DFT results

According to r2SCAN + SOC, Pb<sub>7</sub>Br<sub>2</sub>F<sub>12</sub> [P-6] has a SOC-induced valence-band spin splitting of 0.00 meV and a conduction-electron spin splitting of 260 meV.

At the r2SCAN + SOC level, Na<sub>2</sub>CdPdCl<sub>6</sub> [P1] shows a SOC-induced valence-band spin splitting of 0.00 meV and a conduction-electron spin splitting of 1 meV.

At the r2SCAN + SOC level, beta-MgSO<sub>4</sub> shows a SOC-induced valence-band spin splitting of 0.00 meV, a spin-splitting parameter α of the valence band of 0.00 eV Å, a conduction-electron spin splitting of 0.00 meV and a linear spin-splitting coefficient of the conduction band of 0.00 eV Å.

According to r2SCAN + SOC, C<sub>11</sub>H<sub>11</sub>NO<sub>5</sub> [P-1] has a SOC-induced valence-band spin splitting of 0.00 meV, a spin-splitting parameter α of the valence band of 0.00 eV Å, a conduction-electron spin splitting of 0.00 meV and a linear spin-splitting coefficient of the conduction band of 0.00 eV Å.

According to r2SCAN + SOC, RbPbPaO5 [C2/c] has a SOC-induced valence-band spin splitting of 0.00 meV, a spin-splitting parameter α of the valence band of 0.00 eV Å, a conduction-electron spin splitting of 0.00 meV and a linear spin-splitting coefficient of the conduction band of 0.00 eV Å.

According to r2SCAN + SOC, Hg3AsO4 [P21/c] has a SOC-induced valence-band spin splitting of 0.00 meV, a spin-splitting parameter α of the valence band of 0.00 eV Å, a conduction-electron spin splitting of 0.00 meV and a linear spin-splitting coefficient of the conduction band of 0.00 eV Å.

According to r2SCAN + SOC, Sr<sub>2</sub>InS<sub>4</sub> [P-1] has a SOC-induced valence-band spin splitting of 0.00 meV, a spin-splitting parameter α of the valence band of 0.00 eV Å, a conduction-electron spin splitting of 0.00 meV and a linear spin-splitting coefficient of the conduction band of 0.00 eV Å.

According to r2SCAN + SOC, Li<sub>2</sub>Mg[B<sub>6</sub>O<sub>7</sub>(OH)<sub>6</sub>]<sub>2</sub>·2H<sub>2</sub>O [P-1] has a SOC-induced valence-band spin splitting of 0.00 meV, a spin-splitting parameter α of the valence band of 0.00 eV Å, a conduction-electron spin splitting of 0.00 meV and a linear spin-splitting coefficient of the conduction band of 0.00 eV Å.

According to r2SCAN + SOC, Al<sub>2</sub>Se<sub>3</sub> [I4<sub>1</sub>md] has a SOC-induced valence-band spin splitting of 0.00 meV, a conduction-electron spin splitting of 0.00 meV and a linear spin-splitting coefficient of the conduction band of 0.06 eV Å.

According to r2SCAN + SOC, AuBS<sub>2</sub> [C2/c] has a SOC-induced valence-band spin splitting of 0.00 meV, a spin-splitting parameter α of the valence band of 0.00 eV Å, a conduction-electron spin splitting of 0.00 meV and a linear spin-splitting coefficient of the conduction band of 0.00 eV Å.

According to r2SCAN + SOC, CsNa2AgCl4 [Cmcm] has a SOC-induced valence-band spin splitting of 0.00 meV, a spin-splitting parameter α of the valence band of 0.00 eV Å, a conduction-electron spin splitting of 0.00 meV and a linear spin-splitting coefficient of the conduction band of 0.00 eV Å.

According to r2SCAN + SOC, Ca<sub>8</sub>AuAs<sub>5</sub> [I-4] has a SOC-induced valence-band spin splitting of 0.00 meV and a conduction-electron spin splitting of 410 meV.